In2ZrI6 (P4/mnc) was studied in r2SCAN+rVV10 (remark: the crystal is unstable), where its energy to give off solid I equals 0.97 eV per I atom.
Ca4Mn3O7 (R-3m) was studied in r2SCAN+U, where its volume equals 12.5 Å³/atom.
Within r²SCAN, monoclinic Y2CrMoO6 (P21/c) is found to have a net magnetic moment of 0.00 μB/atom.
Within PBE force theorem, mean field, tetragonal MnCoGe (P4/nmm) (transition: Néel) is found to have a mean-field Néel temperature by the force theorem of 727 K.